Relaxed structures from a DFT study of the reaction Si-H* + Ga(NMe2)3 → Si-Ga(NMe2)2* + HNMe2 (ligand exchange on a hydrogen-ended surface) on Si(100)-(2×1), with one H on each dimer atom

They can include metastable forms, forms that only their symmetry keeps from distorting, and reference structures, such as a clean host or a free molecule. Many lattices were held, and may come from another functional. Learned potentials proposed many of the starting structures, and made any amorphous part.

A slab (6 C, 1 Ga, 42 H, 3 N and 56 Si atoms), relaxed in r2SCAN+rVV10 with the first 32 atoms held:
108
Lattice="10.8715 0 0 0 10.8715 0 0 0 30" pbc="T T F"
H 0.806 0.806 6.005
H 6.239 0.804 6
H 1.912 1.912 6.005
H 7.35 1.914 6
H 3.524 3.524 6.005
H 8.957 3.522 6
H 4.63 4.63 6.005
H 10.068 4.632 6
H 0.804 6.239 6
H 6.242 6.242 6.005
H 7.348 7.348 6.005
H 1.914 7.35 6
H 3.522 8.957 6
H 8.959 8.959 6.005
H 4.632 10.068 6
H 10.066 10.066 6.005
Si 0 0 6.928
Si 5.436 0 6.928
Si 2.718 2.718 6.928
Si 8.154 2.718 6.928
Si 0 5.436 6.928
Si 5.436 5.436 6.928
Si 2.718 8.154 6.928
Si 8.154 8.154 6.928
Si 4.077 1.359 8.287
Si 9.513 1.359 8.287
Si 1.359 4.077 8.287
Si 6.795 4.077 8.287
Si 4.077 6.795 8.287
Si 9.513 6.795 8.287
Si 1.359 9.513 8.287
Si 6.795 9.513 8.287
Si 8.131 0.023 9.642
Si 5.459 2.694 9.643
Si 10.85 2.739 9.643
Si 8.177 5.409 9.638
Si 2.694 5.459 9.642
Si 0.023 8.131 9.643
Si 5.411 8.179 9.641
Si 2.741 10.85 9.641
Si 1.362 1.357 10.918
Si 4.074 4.075 10.915
Si 6.795 6.793 10.905
Si 9.513 9.514 10.917
Si 6.795 1.356 11.083
Si 9.511 4.073 11.079
Si 1.362 6.797 11.082
Si 4.075 9.517 11.082
Si 0 0.001 12.235
Si 2.72 2.715 12.235
Si 5.433 5.441 12.219
Si 8.15 8.149 12.221
Si 5.434 0.001 12.487
Si 8.153 2.715 12.482
Si 10.87 5.433 12.473
Si 2.718 8.161 12.484
Si 9.588 1.283 13.729
Si 4.004 1.439 13.736
Si 1.43 4.001 13.716
Si 6.713 4.156 13.706
Si 4.157 6.726 13.715
Si 9.437 6.869 13.707
Si 6.867 9.425 13.715
Si 1.281 9.591 13.73
Si 2.21 0.51 14.949
Si 0.507 2.215 14.946
Si 4.919 3.253 14.932
Si 3.215 4.945 14.923
Si 7.655 5.931 14.923
Si 5.952 7.634 14.945
Si 10.361 8.651 14.938
Si 8.659 10.349 14.92
H 2.587 0.134 16.344
H 0.136 2.608 16.338
H 5.286 2.937 16.338
H 2.842 5.323 16.32
H 8.053 5.523 16.301
H 5.582 7.996 16.345
H 10.72 8.261 16.335
H 8.252 10.688 16.318
H 5.863 0.455 16.353
H 7.662 2.034 17.238
C 5.62 0.244 17.415
H 5.229 10.097 17.466
H 0.273 10.458 17.547
H 9.848 0.781 17.727
H 4.811 0.937 17.693
C 7.297 1.748 18.245
H 6.834 6.35 18.234
C 10.444 0.044 18.269
N 6.759 0.408 18.286
H 6.521 2.479 18.517
H 8.463 6.986 18.506
Ga 7.805 9.818 18.668
H 4.869 7.791 18.782
C 7.451 6.954 18.92
N 9.606 9.93 18.905
H 0.186 0.587 19.007
H 8.123 1.857 18.952
H 0.171 8.369 18.984
N 6.913 8.283 19.075
C 5.536 8.283 19.512
C 10.361 8.939 19.638
H 5.177 9.303 19.668
H 7.49 6.412 19.879
H 9.694 8.232 20.135
H 0.109 9.415 20.415
H 5.424 7.741 20.465

A slab (6 C, 1 Ga, 42 H, 3 N and 56 Si atoms), relaxed in r2SCAN+rVV10 with the first 32 atoms held:
108
Lattice="10.8715 0 0 0 10.8715 0 0 0 30" pbc="T T F"
H 0.806 0.806 6.005
H 6.239 0.804 6
H 1.912 1.912 6.005
H 7.35 1.914 6
H 3.524 3.524 6.005
H 8.957 3.522 6
H 4.63 4.63 6.005
H 10.068 4.632 6
H 0.804 6.239 6
H 6.242 6.242 6.005
H 7.348 7.348 6.005
H 1.914 7.35 6
H 3.522 8.957 6
H 8.959 8.959 6.005
H 4.632 10.068 6
H 10.066 10.066 6.005
Si 0 0 6.928
Si 5.436 0 6.928
Si 2.718 2.718 6.928
Si 8.154 2.718 6.928
Si 0 5.436 6.928
Si 5.436 5.436 6.928
Si 2.718 8.154 6.928
Si 8.154 8.154 6.928
Si 4.077 1.359 8.287
Si 9.513 1.359 8.287
Si 1.359 4.077 8.287
Si 6.795 4.077 8.287
Si 4.077 6.795 8.287
Si 9.513 6.795 8.287
Si 1.359 9.513 8.287
Si 6.795 9.513 8.287
Si 8.13 0.022 9.642
Si 5.464 2.689 9.639
Si 10.849 2.743 9.643
Si 8.176 5.413 9.644
Si 2.694 5.458 9.64
Si 0.019 8.134 9.641
Si 5.414 8.177 9.644
Si 2.744 10.848 9.643
Si 1.358 1.358 10.913
Si 4.081 4.072 10.903
Si 6.8 6.801 10.92
Si 9.508 9.513 10.918
Si 6.796 1.355 11.085
Si 9.509 4.076 11.085
Si 1.356 6.797 11.075
Si 4.083 9.515 11.086
Si 10.858 0.01 12.227
Si 2.726 2.716 12.219
Si 5.434 5.433 12.216
Si 8.153 8.161 12.247
Si 8.159 2.705 12.488
Si 10.866 5.444 12.477
Si 2.712 8.159 12.471
Si 5.452 10.862 12.498
Si 9.571 1.258 13.743
Si 4 1.428 13.721
Si 1.431 3.999 13.694
Si 6.722 4.153 13.708
Si 4.148 6.719 13.698
Si 9.443 6.882 13.736
Si 1.269 9.59 13.702
Si 6.901 9.447 13.763
Si 2.191 0.508 14.913
Si 0.507 2.213 14.909
Si 4.907 3.251 14.906
Si 3.204 4.943 14.916
Si 7.645 5.937 14.931
Si 5.937 7.629 14.92
Si 10.358 8.691 14.946
Si 8.643 10.4 15.067
H 5.503 10.584 16.231
H 2.526 0.13 16.319
H 0.217 2.614 16.308
H 5.258 2.928 16.329
H 2.838 5.308 16.317
H 7.996 5.555 16.331
H 5.536 7.94 16.323
H 10.807 8.289 16.312
H 8.046 2.996 17.076
H 8.159 8.124 17.062
H 6.301 1.69 17.208
C 5.434 10.728 17.311
Ga 8.418 0.126 17.417
H 9.665 3.6 17.405
H 4.422 0.189 17.563
N 6.44 0.834 17.747
C 8.854 2.978 17.819
H 5.64 9.777 17.806
N 9.281 1.635 18.102
C 8.389 8.173 18.132
H 9.326 7.609 18.29
H 0.439 2.142 18.439
N 8.479 9.54 18.571
H 8.488 3.513 18.717
H 7.59 7.619 18.658
C 10.478 1.582 18.901
H 10.808 0.548 19.033
C 6.269 1.155 19.175
H 5.27 1.564 19.366
H 7.033 1.869 19.481
H 6.396 0.235 19.748
H 10.326 2.016 19.907
C 8.807 9.648 19.971
H 9.783 9.188 20.213
H 8.852 10.696 20.28
H 8.056 9.143 20.604

A slab (6 C, 1 Ga, 42 H, 3 N and 56 Si atoms), relaxed in r2SCAN+rVV10 with the first 32 atoms held:
108
Lattice="10.8715 0 0 0 10.8715 0 0 0 30" pbc="T T F"
H 0.806 0.806 6.005
H 6.239 0.804 6
H 1.912 1.912 6.005
H 7.35 1.914 6
H 3.524 3.524 6.005
H 8.957 3.522 6
H 4.63 4.63 6.005
H 10.068 4.632 6
H 0.804 6.239 6
H 6.242 6.242 6.005
H 7.348 7.348 6.005
H 1.914 7.35 6
H 3.522 8.957 6
H 8.959 8.959 6.005
H 4.632 10.068 6
H 10.066 10.066 6.005
Si 0 0 6.928
Si 5.436 0 6.928
Si 2.718 2.718 6.928
Si 8.154 2.718 6.928
Si 0 5.436 6.928
Si 5.436 5.436 6.928
Si 2.718 8.154 6.928
Si 8.154 8.154 6.928
Si 4.077 1.359 8.287
Si 9.513 1.359 8.287
Si 1.359 4.077 8.287
Si 6.795 4.077 8.287
Si 4.077 6.795 8.287
Si 9.513 6.795 8.287
Si 1.359 9.513 8.287
Si 6.795 9.513 8.287
Si 8.131 0.022 9.642
Si 5.46 2.694 9.643
Si 10.85 2.739 9.643
Si 8.177 5.411 9.639
Si 2.694 5.459 9.642
Si 0.023 8.131 9.643
Si 5.41 8.18 9.641
Si 2.74 10.85 9.642
Si 1.361 1.358 10.919
Si 4.075 4.075 10.914
Si 6.794 6.795 10.906
Si 9.513 9.514 10.918
Si 6.795 1.356 11.083
Si 9.51 4.074 11.079
Si 1.362 6.797 11.082
Si 4.075 9.517 11.083
Si 0.001 0 12.236
Si 2.722 2.715 12.234
Si 5.434 5.441 12.22
Si 8.15 8.15 12.222
Si 5.434 0.001 12.487
Si 8.153 2.715 12.482
Si -0.001 5.434 12.474
Si 2.719 8.16 12.486
Si 9.59 1.284 13.728
Si 4.004 1.439 13.736
Si 1.432 4.001 13.715
Si 6.714 4.156 13.707
Si 4.159 6.725 13.716
Si 9.438 6.869 13.709
Si 6.867 9.426 13.716
Si 1.282 9.59 13.733
Si 0.509 2.215 14.945
Si 4.92 3.253 14.933
Si 3.216 4.944 14.926
Si 7.656 5.931 14.924
Si 5.953 7.635 14.946
Si 10.36 8.651 14.94
Si 8.659 10.352 14.92
Si 2.212 0.51 14.951
H 2.593 0.133 16.345
H 0.135 2.612 16.335
H 5.288 2.935 16.34
H 2.845 5.32 16.323
H 8.052 5.521 16.302
H 5.582 8 16.346
H 10.716 8.262 16.337
H 8.249 10.697 16.316
H 5.846 0.459 16.388
H 7.656 2.049 17.247
C 5.618 0.255 17.455
H 5.226 10.109 17.517
H 0.265 10.467 17.493
H 9.864 0.806 17.724
H 4.814 0.951 17.741
C 10.465 0.055 18.241
H 6.852 6.37 18.232
N 6.77 0.422 18.309
C 7.306 1.762 18.259
H 6.535 2.495 18.543
H 8.485 7.002 18.485
Ga 7.827 9.835 18.67
H 4.893 7.826 18.808
C 7.48 6.969 18.913
H 0.181 8.372 18.948
N 9.63 9.948 18.892
H 0.237 0.58 18.965
H 8.143 1.871 18.953
N 6.945 8.297 19.087
C 5.574 8.295 19.541
C 10.389 8.95 19.613
H 5.225 9.314 19.727
H 7.531 6.42 19.868
H 9.722 8.25 20.121
H 0.154 9.419 20.379
H 5.471 7.73 20.481

A slab (6 C, 1 Ga, 42 H, 3 N and 56 Si atoms), relaxed in r2SCAN+rVV10 with the first 32 atoms held:
108
Lattice="10.8715 0 0 0 10.8715 0 0 0 30" pbc="T T F"
H 0.806 0.806 6.005
H 6.239 0.804 6
H 1.912 1.912 6.005
H 7.35 1.914 6
H 3.524 3.524 6.005
H 8.957 3.522 6
H 4.63 4.63 6.005
H 10.068 4.632 6
H 0.804 6.239 6
H 6.242 6.242 6.005
H 7.348 7.348 6.005
H 1.914 7.35 6
H 3.522 8.957 6
H 8.959 8.959 6.005
H 4.632 10.068 6
H 10.066 10.066 6.005
Si 0 0 6.928
Si 5.436 0 6.928
Si 2.718 2.718 6.928
Si 8.154 2.718 6.928
Si 0 5.436 6.928
Si 5.436 5.436 6.928
Si 2.718 8.154 6.928
Si 8.154 8.154 6.928
Si 4.077 1.359 8.287
Si 9.513 1.359 8.287
Si 1.359 4.077 8.287
Si 6.795 4.077 8.287
Si 4.077 6.795 8.287
Si 9.513 6.795 8.287
Si 1.359 9.513 8.287
Si 6.795 9.513 8.287
Si 8.127 0.024 9.642
Si 5.458 2.696 9.643
Si 10.848 2.743 9.64
Si 8.177 5.411 9.643
Si 2.695 5.458 9.642
Si 0.023 8.132 9.642
Si 5.415 8.175 9.641
Si 2.742 10.848 9.643
Si 1.358 1.363 10.911
Si 4.078 4.078 10.918
Si 6.795 6.792 10.916
Si 9.507 9.512 10.913
Si 6.792 1.36 11.084
Si 9.511 4.073 11.083
Si 1.36 6.796 11.08
Si 4.082 9.511 11.08
Si 10.862 0.009 12.218
Si 2.718 2.716 12.229
Si 5.437 5.437 12.236
Si 8.153 8.149 12.23
Si 8.149 2.717 12.488
Si 0 5.435 12.477
Si 2.726 8.152 12.478
Si 5.437 10.869 12.486
Si 9.582 1.28 13.726
Si 3.997 1.431 13.723
Si 1.437 4.004 13.716
Si 6.718 4.155 13.729
Si 4.157 6.719 13.732
Si 9.437 6.865 13.72
Si 6.875 9.43 13.724
Si 1.285 9.597 13.689
Si 2.187 0.514 14.921
Si 0.499 2.22 14.928
Si 4.928 3.219 14.938
Si 3.226 4.926 14.943
Si 10.393 8.653 14.914
Si 8.675 10.344 14.939
Si 7.648 5.944 14.951
Si 5.946 7.649 14.954
H 2.504 0.138 16.324
H 0.14 2.596 16.328
H 5.307 2.822 16.325
H 2.847 5.299 16.338
H 8.029 5.565 16.344
H 5.577 8.038 16.349
H 10.835 8.267 16.284
H 8.281 10.688 16.343
H 7.921 2.982 17.174
H 8.82 8.157 17.392
H 3.915 9.694 17.498
H 8.998 1.652 17.626
H 4.477 0.489 17.72
C 8.253 2.348 18.016
H 10.333 10.184 18.007
C 4.243 10.433 18.251
H 5.738 3.215 18.437
H 7.384 7.899 18.393
C 8.418 8.252 18.416
N 7.146 1.642 18.614
H 8.757 3.012 18.739
Ga 7.037 10.703 18.774
N 8.49 9.607 18.918
H 3.375 10.628 18.905
H 4.893 7.897 18.96
N 5.385 9.964 18.994
C 9.841 10.114 18.995
H 8.999 7.566 19.051
C 6.153 2.523 19.188
H 9.853 0.237 19.448
H 5.325 1.948 19.611
H 10.465 9.455 19.617
C 5.145 8.71 19.666
H 6.58 3.142 19.994
H 6.022 8.401 20.24
H 4.3 8.797 20.368

A slab (6 C, 1 Ga, 42 H, 3 N and 56 Si atoms), relaxed in r2SCAN+rVV10 with the first 32 atoms held:
108
Lattice="10.8715 0 0 0 10.8715 0 0 0 30" pbc="T T F"
H 0.806 0.806 6.005
H 6.239 0.804 6
H 1.912 1.912 6.005
H 7.35 1.914 6
H 3.524 3.524 6.005
H 8.957 3.522 6
H 4.63 4.63 6.005
H 10.068 4.632 6
H 0.804 6.239 6
H 6.242 6.242 6.005
H 7.348 7.348 6.005
H 1.914 7.35 6
H 3.522 8.957 6
H 8.959 8.959 6.005
H 4.632 10.068 6
H 10.066 10.066 6.005
Si 0 0 6.928
Si 5.436 0 6.928
Si 2.718 2.718 6.928
Si 8.154 2.718 6.928
Si 0 5.436 6.928
Si 5.436 5.436 6.928
Si 2.718 8.154 6.928
Si 8.154 8.154 6.928
Si 4.077 1.359 8.287
Si 9.513 1.359 8.287
Si 1.359 4.077 8.287
Si 6.795 4.077 8.287
Si 4.077 6.795 8.287
Si 9.513 6.795 8.287
Si 1.359 9.513 8.287
Si 6.795 9.513 8.287
Si 8.131 0.024 9.643
Si 5.461 2.693 9.64
Si 10.847 2.742 9.643
Si 8.177 5.413 9.642
Si 2.694 5.46 9.642
Si 0.02 8.131 9.642
Si 5.414 8.175 9.643
Si 2.742 10.849 9.641
Si 1.359 1.359 10.912
Si 4.079 4.075 10.909
Si 6.797 6.793 10.918
Si 9.51 9.512 10.918
Si 6.799 1.364 11.084
Si 9.509 4.076 11.085
Si 1.352 6.793 11.08
Si 4.078 9.513 11.08
Si 0.003 -0.001 12.227
Si 2.716 2.722 12.222
Si 5.442 5.425 12.227
Si 8.15 8.156 12.236
Si 5.439 0.005 12.477
Si 8.154 2.722 12.495
Si 10.864 5.435 12.486
Si 2.714 8.152 12.471
Si 9.598 1.283 13.722
Si 4.003 1.441 13.707
Si 1.431 3.997 13.719
Si 6.719 4.158 13.744
Si 4.145 6.711 13.695
Si 9.43 6.874 13.73
Si 6.864 9.441 13.728
Si 1.287 9.586 13.717
Si 2.229 0.501 14.925
Si 0.523 2.197 14.939
Si 4.913 3.229 14.939
Si 3.217 4.935 14.93
Si 5.91 7.652 14.925
Si 10.374 8.659 14.942
Si 8.676 10.358 14.925
Si 7.63 5.967 14.953
H 2.636 0.125 16.311
H 0.16 2.558 16.337
H 5.251 2.847 16.342
H 2.845 5.322 16.323
H 5.473 8.013 16.303
H 10.742 8.297 16.345
H 8.35 10.736 16.337
H 8 5.629 16.358
H 8.657 3.21 16.517
H 7.474 1.937 16.866
H 7.62 8.59 17.198
H 6.071 10.661 17.214
C 8.118 2.688 17.33
H 7.466 3.44 17.807
H 0.947 0.897 18.231
H 10.52 3.589 18.17
N 9.03 2.086 18.267
C 7.671 8.743 18.294
C 6.257 10.684 18.306
H 1.546 10.106 18.351
H 6.172 0.849 18.641
H 8.62 8.325 18.637
Ga 9.053 0.308 18.674
H 6.854 8.148 18.73
N 7.544 10.132 18.67
H 5.447 10.109 18.777
C 1.027 0.037 18.902
C 9.906 3.042 18.905
N 10.594 10.488 19.355
H 9.334 3.795 19.47
H 10.58 2.541 19.604
H 1.678 0.323 19.745
H 0.163 8.431 19.662
C 10.639 9.314 20.194
H 9.644 9.067 20.572
H 0.419 9.483 21.066

A slab (6 C, 1 Ga, 42 H, 3 N and 56 Si atoms), relaxed in r2SCAN+rVV10 with the first 32 atoms held:
108
Lattice="10.8715 0 0 0 10.8715 0 0 0 30" pbc="T T F"
H 0.806 0.806 6.006
H 6.239 0.804 6
H 1.912 1.912 6.006
H 7.35 1.914 6
H 3.524 3.524 6.006
H 8.957 3.522 6
H 4.63 4.63 6.006
H 10.068 4.632 6
H 0.804 6.239 6
H 6.242 6.242 6.006
H 7.348 7.348 6.006
H 1.914 7.35 6
H 3.522 8.957 6
H 8.959 8.959 6.006
H 4.632 10.068 6
H 10.066 10.066 6.006
Si 0 0 6.928
Si 5.436 0 6.928
Si 2.718 2.718 6.928
Si 8.154 2.718 6.928
Si 0 5.436 6.928
Si 5.436 5.436 6.928
Si 2.718 8.154 6.928
Si 8.154 8.154 6.928
Si 4.077 1.359 8.287
Si 9.513 1.359 8.287
Si 1.359 4.077 8.287
Si 6.795 4.077 8.287
Si 4.077 6.795 8.287
Si 9.513 6.795 8.287
Si 1.359 9.513 8.287
Si 6.795 9.513 8.287
Si 8.132 0.022 9.643
Si 5.46 2.694 9.644
Si 10.85 2.739 9.644
Si 8.178 5.41 9.64
Si 2.695 5.459 9.642
Si 0.024 8.131 9.644
Si 5.411 8.18 9.642
Si 2.74 10.849 9.643
Si 1.36 1.357 10.921
Si 4.075 4.074 10.915
Si 6.795 6.794 10.907
Si 9.513 9.513 10.918
Si 6.795 1.355 11.084
Si 9.511 4.073 11.081
Si 1.363 6.797 11.083
Si 4.076 9.517 11.084
Si 2.722 2.714 12.236
Si 5.434 5.439 12.221
Si 8.151 8.149 12.223
Si 0.001 10.87 12.238
Si 5.435 0 12.489
Si 8.153 2.713 12.484
Si 0 5.433 12.475
Si 2.719 8.159 12.487
Si 9.59 1.282 13.731
Si 4.005 1.439 13.738
Si 1.432 4 13.717
Si 6.714 4.154 13.709
Si 4.159 6.723 13.718
Si 9.438 6.868 13.709
Si 6.868 9.425 13.719
Si 1.282 9.589 13.735
Si 0.508 2.215 14.947
Si 4.921 3.251 14.936
Si 3.216 4.943 14.928
Si 7.657 5.93 14.925
Si 5.953 7.633 14.948
Si 10.36 8.65 14.943
Si 8.658 10.35 14.924
Si 2.212 0.509 14.953
H 2.592 0.134 16.347
H 0.135 2.611 16.337
H 5.289 2.93 16.343
H 2.843 5.32 16.325
H 8.056 5.521 16.302
H 5.584 7.997 16.349
H 10.716 8.262 16.341
H 8.25 10.693 16.321
H 5.843 0.463 16.408
H 7.647 2.044 17.28
C 5.619 0.243 17.473
H 5.231 10.094 17.522
H 0.283 10.473 17.519
H 9.864 0.8 17.72
H 4.813 0.931 17.771
C 10.47 0.064 18.253
N 6.773 0.402 18.325
C 7.305 1.744 18.29
H 6.946 6.319 18.264
H 8.559 7.005 18.5
H 6.535 2.471 18.59
Ga 7.839 9.822 18.678
H 4.946 7.724 18.797
C 7.556 6.951 18.93
N 9.641 9.956 18.91
H 0.228 0.608 18.975
H 8.147 1.845 18.979
H 0.201 8.389 18.976
N 6.979 8.266 19.071
C 5.607 8.232 19.522
C 10.408 8.97 19.638
H 5.225 9.242 19.682
H 7.624 6.426 19.897
H 9.748 8.272 20.157
H 0.175 9.452 20.396
H 5.518 7.686 20.475

A slab (4 C, 1 Ga, 35 H, 2 N and 56 Si atoms), relaxed in r2SCAN+rVV10 with the first 32 atoms held:
98
Lattice="10.8715 0 0 0 10.8715 0 0 0 30" pbc="T T F"
H 0.806 0.806 6.005
H 6.239 0.804 6
H 1.912 1.912 6.005
H 7.35 1.914 6
H 3.524 3.524 6.005
H 8.957 3.522 6
H 4.63 4.63 6.005
H 10.068 4.632 6
H 0.804 6.239 6
H 6.242 6.242 6.005
H 7.348 7.348 6.005
H 1.914 7.35 6
H 3.522 8.957 6
H 8.959 8.959 6.005
H 4.632 10.068 6
H 10.066 10.066 6.005
Si 0 0 6.928
Si 5.436 0 6.928
Si 2.718 2.718 6.928
Si 8.154 2.718 6.928
Si 0 5.436 6.928
Si 5.436 5.436 6.928
Si 2.718 8.154 6.928
Si 8.154 8.154 6.928
Si 4.077 1.359 8.287
Si 9.513 1.359 8.287
Si 1.359 4.077 8.287
Si 6.795 4.077 8.287
Si 4.077 6.795 8.287
Si 9.513 6.795 8.287
Si 1.359 9.513 8.287
Si 6.795 9.513 8.287
Si 8.13 0.024 9.642
Si 5.46 2.694 9.642
Si 10.847 2.742 9.642
Si 8.178 5.411 9.643
Si 2.694 5.459 9.641
Si 0.022 8.131 9.641
Si 5.414 8.176 9.642
Si 2.743 10.848 9.642
Si 1.359 1.36 10.911
Si 4.075 4.075 10.913
Si 6.796 6.793 10.915
Si 9.511 9.514 10.914
Si 6.798 1.361 11.084
Si 9.51 4.074 11.085
Si 1.356 6.794 11.08
Si 4.08 9.512 11.082
Si 10.87 0.004 12.224
Si 2.715 2.719 12.226
Si 5.435 5.432 12.226
Si 8.152 8.156 12.228
Si 5.442 0.001 12.482
Si 8.155 2.715 12.494
Si 10.869 5.435 12.483
Si 2.716 8.152 12.476
Si 9.593 1.273 13.73
Si 4 1.435 13.712
Si 1.432 3.998 13.722
Si 6.713 4.155 13.728
Si 4.151 6.717 13.713
Si 9.431 6.874 13.719
Si 6.881 9.44 13.724
Si 1.283 9.592 13.708
Si 2.217 0.501 14.93
Si 0.516 2.201 14.941
Si 4.917 3.224 14.936
Si 3.221 4.931 14.935
Si 7.634 5.955 14.935
Si 5.93 7.657 14.933
Si 10.365 8.669 14.925
Si 8.654 10.375 14.977
H 8.097 2.691 16.139
H 2.595 0.12 16.323
H 0.167 2.562 16.346
H 5.274 2.83 16.331
H 2.844 5.309 16.33
H 8.018 5.596 16.33
H 5.533 8.043 16.319
H 10.77 8.285 16.311
Ga 8.143 0.012 17.237
C 8.2 2.902 17.21
H 9.098 3.526 17.344
H 8.444 8.024 17.253
H 7.333 3.516 17.505
N 8.281 1.682 17.97
H 7.023 7.568 18.211
C 7.94 8.179 18.212
N 7.652 9.577 18.421
H 8.601 7.776 18.997
C 8.51 1.921 19.378
H 9.401 2.552 19.523
H 5.967 9.218 19.628
C 6.893 9.816 19.626
H 6.607 10.866 19.708
H 8.678 0.983 19.91
H 7.663 2.44 19.855
H 7.456 9.542 20.534

A slab (4 C, 1 Ga, 35 H, 2 N and 56 Si atoms), relaxed in r2SCAN+rVV10 with the first 32 atoms held:
98
Lattice="10.8715 0 0 0 10.8715 0 0 0 30" pbc="T T F"
H 0.806 0.806 6.005
H 6.239 0.804 6
H 1.912 1.912 6.005
H 7.35 1.914 6
H 3.524 3.524 6.005
H 8.957 3.522 6
H 4.63 4.63 6.005
H 10.068 4.632 6
H 0.804 6.239 6
H 6.242 6.242 6.005
H 7.348 7.348 6.005
H 1.914 7.35 6
H 3.522 8.957 6
H 8.959 8.959 6.005
H 4.632 10.068 6
H 10.066 10.066 6.005
Si 0 0 6.928
Si 5.436 0 6.928
Si 2.718 2.718 6.928
Si 8.154 2.718 6.928
Si 0 5.436 6.928
Si 5.436 5.436 6.928
Si 2.718 8.154 6.928
Si 8.154 8.154 6.928
Si 4.077 1.359 8.287
Si 9.513 1.359 8.287
Si 1.359 4.077 8.287
Si 6.795 4.077 8.287
Si 4.077 6.795 8.287
Si 9.513 6.795 8.287
Si 1.359 9.513 8.287
Si 6.795 9.513 8.287
Si 8.129 0.024 9.642
Si 5.459 2.694 9.642
Si 10.849 2.74 9.642
Si 8.177 5.411 9.642
Si 2.694 5.46 9.641
Si 0.022 8.132 9.642
Si 5.411 8.178 9.642
Si 2.743 10.848 9.643
Si 1.361 1.359 10.916
Si 4.077 4.077 10.912
Si 6.794 6.796 10.911
Si 9.509 9.512 10.914
Si 6.793 1.357 11.083
Si 9.512 4.074 11.082
Si 1.361 6.799 11.08
Si 4.078 9.514 11.086
Si 10.867 0.001 12.226
Si 2.72 2.72 12.229
Si 5.435 5.439 12.223
Si 8.148 8.156 12.228
Si 5.437 -0.001 12.492
Si 8.152 2.713 12.483
Si 0.001 5.439 12.475
Si 2.717 8.157 12.486
Si 9.586 1.274 13.722
Si 3.999 1.44 13.727
Si 1.435 4.005 13.714
Si 6.717 4.155 13.711
Si 4.157 6.72 13.72
Si 9.433 6.871 13.71
Si 6.878 9.435 13.732
Si 1.276 9.596 13.721
Si 2.197 0.521 14.935
Si 0.495 2.224 14.931
Si 4.93 3.237 14.936
Si 3.223 4.934 14.935
Si 7.652 5.937 14.931
Si 5.951 7.637 14.942
Si 10.352 8.664 14.928
Si 8.647 10.377 14.978
H 5.467 0.074 16.144
H 2.557 0.141 16.33
H 0.11 2.616 16.319
H 5.323 2.881 16.332
H 2.847 5.311 16.33
H 8.032 5.555 16.324
H 5.587 7.982 16.347
H 10.737 8.259 16.314
H 0.129 10.629 17.212
C 5.25 10.806 17.209
Ga 8.138 10.863 17.244
H 4.618 9.91 17.309
H 4.643 0.796 17.533
N 6.467 10.686 17.97
C 10.846 0.192 18.204
H 0.572 1.116 18.259
N 9.446 0.447 18.439
H 0.393 10.357 18.939
C 6.224 10.389 19.364
H 5.589 9.495 19.461
C 9.203 1.118 19.696
H 8.152 1.394 19.794
H 9.799 2.041 19.765
H 5.705 0.341 19.882
H 7.159 10.19 19.89
H 9.476 0.491 20.561

A slab (4 C, 1 Ga, 35 H, 2 N and 56 Si atoms), relaxed in r2SCAN+rVV10 with the first 32 atoms held:
98
Lattice="10.8715 0 0 0 10.8715 0 0 0 30" pbc="T T F"
H 0.806 0.806 6.005
H 6.239 0.804 6
H 1.912 1.912 6.005
H 7.35 1.914 6
H 3.524 3.524 6.005
H 8.957 3.522 6
H 4.63 4.63 6.005
H 10.068 4.632 6
H 0.804 6.239 6
H 6.242 6.242 6.005
H 7.348 7.348 6.005
H 1.914 7.35 6
H 3.522 8.957 6
H 8.959 8.959 6.005
H 4.632 10.068 6
H 10.066 10.066 6.005
Si 0 0 6.928
Si 5.436 0 6.928
Si 2.718 2.718 6.928
Si 8.154 2.718 6.928
Si 0 5.436 6.928
Si 5.436 5.436 6.928
Si 2.718 8.154 6.928
Si 8.154 8.154 6.928
Si 4.077 1.359 8.287
Si 9.513 1.359 8.287
Si 1.359 4.077 8.287
Si 6.795 4.077 8.287
Si 4.077 6.795 8.287
Si 9.513 6.795 8.287
Si 1.359 9.513 8.287
Si 6.795 9.513 8.287
Si 8.13 0.025 9.641
Si 5.46 2.694 9.642
Si 10.846 2.742 9.641
Si 8.177 5.412 9.643
Si 2.695 5.459 9.641
Si 0.022 8.131 9.641
Si 5.414 8.175 9.643
Si 2.743 10.848 9.642
Si 1.357 1.36 10.909
Si 4.077 4.076 10.913
Si 6.796 6.793 10.918
Si 9.511 9.514 10.913
Si 6.797 1.361 11.084
Si 9.51 4.074 11.085
Si 1.357 6.794 11.079
Si 4.081 9.511 11.082
Si -0.001 0.002 12.224
Si 2.713 2.719 12.223
Si 5.438 5.429 12.231
Si 8.152 8.159 12.229
Si 5.441 0 12.483
Si 8.154 2.715 12.493
Si 10.868 5.436 12.481
Si 2.717 8.153 12.477
Si 9.591 1.272 13.726
Si 3.996 1.435 13.709
Si 1.433 4.001 13.718
Si 6.713 4.148 13.735
Si 4.152 6.717 13.714
Si 9.435 6.877 13.717
Si 6.883 9.444 13.729
Si 1.282 9.591 13.71
Si 2.215 0.502 14.929
Si 0.515 2.204 14.934
Si 4.912 3.219 14.939
Si 3.221 4.931 14.934
Si 7.641 5.953 14.93
Si 5.934 7.654 14.931
Si 10.365 8.67 14.93
Si 8.659 10.378 14.986
H 8.428 2.714 16.248
H 2.594 0.125 16.324
H 0.153 2.571 16.336
H 5.247 2.814 16.335
H 2.843 5.309 16.329
H 8.034 5.601 16.325
H 5.551 8.032 16.325
H 10.771 8.286 16.314
H 8.164 8.036 17.034
H 7.197 3.566 17.198
Ga 8.155 0.005 17.253
C 8.062 2.89 17.266
H 8.853 3.433 17.811
N 7.701 1.652 17.909
C 8.211 8.142 18.121
H 7.33 7.625 18.535
H 9.106 7.601 18.469
N 8.254 9.534 18.494
H 6.161 2.529 19.034
C 7.026 1.861 19.171
H 6.656 0.919 19.578
H 7.68 2.33 19.925
C 8.427 9.727 19.915
H 8.601 10.779 20.15
H 9.296 9.157 20.278
H 7.553 9.387 20.494
